Calculated properties

an isolated pair of neutral H and Na atoms, lowest electronic state found, relative to the separate atoms; scalar-relativistic LDA (remark: not checked against measurements); E_int at R = 1.2 Å: 0.381 eV; E_int at R = 1.3 Å: -0.544 eV; E_int at R = 1.4 Å: -1.188 eV
isolated neutral Na–La atom pair, lowest electronic state found, relative to the separate atoms; scalar-relativistic CCSD(T) (remark: not checked against measurements; less sure, as one determinant describes the pair poorly); E_int at R = 2.2 Å: 1.840 eV; E_int at R = 2.4 Å: 0.852 eV; E_int at R = 2.6 Å: 0.278 eV; E_int at R = 2.8 Å: -0.058 eV
isolated neutral I–Ir atom pair, lowest electronic state found, relative to the separate atoms; scalar-relativistic Hartree-Fock (remark: not checked against measurements); E_int at R = 0.4 Å: 8716.0 eV; E_int at R = 0.45 Å: 6064.4 eV; E_int at R = 0.5 Å: 4372.9 eV; E_int at R = 0.6 Å: 2444.0 eV; E_int at R = 0.7 Å: 1416.4 eV; E_int at R = 0.8 Å: 844.0 eV
an isolated pair of neutral Cd and Os atoms, lowest electronic state found, relative to the separate atoms; scalar-relativistic MP2 (remark: not checked against measurements; lacks spin-orbit coupling, which matters here); E_int at R = 1.8 Å: 9.601 eV; E_int at R = 2 Å: 3.681 eV; E_int at R = 2.2 Å: 1.052 eV; E_int at R = 2.4 Å: 0.080 eV; E_int at R = 2.6 Å: -0.141 eV
isolated neutral Kr–W atom pair, lowest electronic state found, relative to the separate atoms; scalar-relativistic ωB97M-V (remark: not checked against measurements); E_int at R = 0.35 Å: 9071.4 eV; E_int at R = 0.4 Å: 6210.7 eV; E_int at R = 0.45 Å: 4384.3 eV; E_int at R = 0.5 Å: 3138.7 eV; E_int at R = 0.6 Å: 1643.7 eV; E_int at R = 0.7 Å: 926.0 eV
isolated neutral Ar–Ba atom pair, lowest electronic state found, relative to the separate atoms; scalar-relativistic ωB97M-V (remark: not checked against measurements); E_int at R = 3.25 Å: 0.181 eV; E_int at R = 3.5 Å: 0.111 eV; E_int at R = 3.75 Å: 0.064 eV; E_int at R = 4 Å: 0.031 eV
isolated neutral In–La atom pair, lowest electronic state found, relative to the separate atoms; scalar-relativistic ωB97M-V (remark: not checked against measurements); E_int at R = 0.8 Å: 745.4 eV; E_int at R = 0.9 Å: 469.5 eV; E_int at R = 1 Å: 297.6 eV; E_int at R = 1.1 Å: 193.0 eV; E_int at R = 1.2 Å: 129.0 eV; E_int at R = 1.3 Å: 88.46 eV
homonuclear pair of neutral sodium atoms in isolation, lowest electronic state found, relative to the separate atoms; scalar-relativistic PBE0 (remark: not checked against measurements); E_int at R = 0.1 Å: 9153.7 eV; E_int at R = 0.125 Å: 6428.5 eV; E_int at R = 0.15 Å: 4755.4 eV; E_int at R = 0.2 Å: 2872.7 eV; E_int at R = 0.25 Å: 1854.5 eV; E_int at R = 0.3 Å: 1234.0 eV
isolated neutral Mn–Xe atom pair, lowest electronic state found, relative to the separate atoms; scalar-relativistic LDA (remark: not checked against measurements); E_int at R = 3.5 Å: -0.058 eV; E_int at R = 3.75 Å: -0.067 eV
isolated neutral Zr–Ta atom pair, lowest electronic state found, relative to the separate atoms; scalar-relativistic r2SCAN (remark: not checked against measurements); E_int at R = 0.35 Å: 9828.3 eV; E_int at R = 0.4 Å: 6741.3 eV; E_int at R = 0.45 Å: 4737.5 eV; E_int at R = 0.5 Å: 3349.0 eV; E_int at R = 0.6 Å: 1751.0 eV; E_int at R = 0.7 Å: 992.7 eV
isolated neutral V–In atom pair, lowest electronic state found, relative to the separate atoms; scalar-relativistic Hartree-Fock (remark: not checked against measurements); E_int at R = 2 Å: 3.965 eV; E_int at R = 2.2 Å: 1.911 eV; E_int at R = 2.4 Å: 0.857 eV
isolated neutral Rb–Ru atom pair, lowest electronic state found, relative to the separate atoms; scalar-relativistic CCSD(T) (remark: not checked against measurements); E_int at R = 1.6 Å: 12.32 eV; E_int at R = 1.8 Å: 4.332 eV; E_int at R = 2 Å: 1.444 eV; E_int at R = 2.2 Å: 0.506 eV; E_int at R = 2.4 Å: -0.310 eV; E_int at R = 2.6 Å: -0.774 eV